First-principles data

GGA-PBEsol predicts that Cd2SrCs2S4 (space group #12) (with the lattice vectors of Cs2SrZn2S4) has a lowest zone-centre optic mode frequency (negative when imaginary) of 50.24 cm^-1, a one-third of the trace of the high-frequency dielectric tensor of 4.933 and a static refractive index n(0) averaged over directions of 2.221.

HSE predicts that Al2Ga5As4Sb3 (space group #160) ((10-10) in-plane biaxial strain of -1%) has a theoretical min. direct gap of 0.285 eV, an E(ε) − E(0) of 2.292 meV/atom and a mean in-plane stress σ_∥ (positive = tensile) of -1.437 GPa.

r²SCAN predicts that W3Ti (space group Pmm2) (on the lattice of W3Mo) has an average nearest-neighbor distance of 2.588 Å and a mean first-shell distance at the Ti site of 2.883 Å.

GGA-PBEsol gives ordered In0.25Al0.75Sb (space group #25) a V/N of 30 Å^3/atom.